Simulation summary

Nb$_3$Pt$_8$Ta (space group Immm, #71) was studied in r²SCAN, where its calculated energy band gap equals 0.00 eV.
Within GGA-PBEsol, HfMgSc$_2$(10$\bar{1}$0) surface (space group R$\bar{3}$m, #166) (9.2 Å film) is found to have a near-Fermi-level density of states (DOS, window half-width ≈ 0.2 eV) of 1.376 states/eV per atom.
A Mo atom occupying a W lattice site in Ta$_2$W (space group C2/m, #12) (1 in 12) was studied in r²SCAN, where its cell length a equals 10.35 angstrom, its unit cell dimension b equals 3.235 angstrom, its length of lattice vector c equals 6.542 angstrom, its average distance from the impurity site to the 8 nearest atoms equals 2.779 angstrom and its relative change in volume per atom equals -0.063 %.
An Al atom occupying a Zn lattice site in GaRu$_2$Sc$_4$Zn (space group R$\bar{3}$m, #166) (1 in 4) was studied in r2SCAN+D3(BJ)-ATM, where its near-Fermi-level density of states (DOS, window half-width ≈ 0.4 eV) equals 0.497 states/eV per atom.
Within GGA-PBEsol, GeSc$_4$Te$_4$(1 1 0) surface (space group C2/m, #12) (15.1 Å film) is found to have a work function of 4.34 eV.
A 2D sheet of S$_5$SeSn$_2$V (space group Cm, #8) (1 layer) was studied in r2SCAN+D3(BJ), where its largest local magnetic moment (spin contribution) equals 1.215 μB.
Within GGA-PBEsol, a neutral O vacancy (site 1 of 3) in BeO$_6$V$_2$ (space group C2, #5) (36-atom cell) is found to have a total spin magnetic moment of the cell of 2 μB.
A neutral C vacancy in AlC$_2$InV$_4$ (space group P$\bar{6}$m2, #187) (32-atom cell, from the pure elements) was studied in MACE-MPA-0 (machine-learned potential), where its formation energy equals 2.65 eV.
Within PET-OMat-S (machine-learned potential), B$_2$Ba$_2$MnO$_6$ (space group C2/m, #12) (remark: not the ground state) is found to have a bulk modulus K of 79 GPa.
BrCl$_3$F$_2$SnTl$_2$ (space group C2, #5) was studied in rev-vdW-DF2, where its energy of mixing ΔE$_{mix}$ (reference states: Tl$_2$SnF$_2$Cl$_4$ and Tl$_2$SnF$_2$Br$_4$, both in space group C2/m) equals 0.930 meV/atom.
A neutral Mg-on-Pt antisite (site 3 of 5) in Mg3Pt12Ge (space group P4/mmm) (32-atom cell, from the pure elements) was studied in r2SCAN+D3(BJ)-ATM, where its formation energy equals -0.72 eV.
An As atom occupying a S lattice site in Br$_5$Cs$_2$SW (space group I4mm, #107) (1 in 4) was studied in HSE, where its near-Fermi-level density of states (DOS, window half-width ≈ 0.4 eV) equals 0.229 states/eV per atom.
Within TASK, CaO$_8$SrY$_4$ (space group Amm2, #38) (remark: doubtful) is found to have a harmonic mean of the directional hole effective masses of 1.585 m₀.
A neutral Nb vacancy in AgHf$_2$Nb (space group P4/mmm, #123) (32-atom cell) was studied in GGA-PBEsol, where its near-Fermi-level density of states (DOS, window half-width ≈ 0.4 eV) equals 1.018 states/eV per atom.
TaNb5In2 (space group I4/mmm) was studied in HSE, where its enthalpy of formation equals -0.09 eV atom⁻¹.
A neutral F vacancy in BiF$_2$O$_2$Y (space group P$\bar{4}$m2, #115) (24-atom cell) was studied in PBE0-1/3 (remark: doubtful), where its calculated largest spacing between adjacent energy levels near the Fermi level equals 1.895 eV.
Within r²SCAN, a neutral Ba vacancy in BaBi$_3$Pd$_2$ (space group R$\bar{3}$m, #166) (24-atom cell, from the pure elements) is found to have a formation energy of 3.72 eV.
A Se atom occupying a Br lattice site in Br$_6$Cs$_2$Mo (space group Fm$\bar{3}$m, #225) (1 in 24) was studied in r²SCAN, where its cell length a equals 10.84 angstrom, its mean shortest interatomic distance from the doping site equals 2.255 angstrom and its relative change in volume per atom equals 0.566 %.
Pd$_4$Te(1 1 0) surface (space group P$\bar{4}$2$_1$c, #114) (11.4 Å film) was studied in r2SCAN+SOC, where its near-Fermi-level density of states (DOS, window half-width ≈ 0.2 eV) equals 0.806 states/eV per atom.
Within HSE, Ag$_2$CaGa$_2$(1 0 0) surface (space group P4/nmm, #129) (8.6 Å film) is found to have a calculated energy band gap of 0.00 eV.
Within GGA-PBEsol, the (100) surface of SrNbNO2 (space group I4cm) (8.3 Å film) is found to have a surface formation energy of 1.22 J/m².
A neutral Pt-on-Ge antisite defect in GeNiPt$_5$Si$_2$ (space group C2, #5) (36-atom cell) was studied in r2SCAN+SOC, where its near-Fermi-level density of states (DOS, window half-width ≈ 0.4 eV) equals 0.352 states/eV per atom.
Ca$_4$S$_5$Sr (space group C2/m, #12) was studied in r²SCAN, where its harmonic mean of the directional hole effective masses equals 0.533 m₀.
A neutral Mo-on-Pt antisite defect (site 5 of 5) in CoMoPt$_{14}$ (space group P4/mmm, #123) (32-atom cell, from the pure elements) was studied in BLYP (remark: doubtful: it includes the strain energy of another functional's geometry), where its formation energy equals -0.93 eV.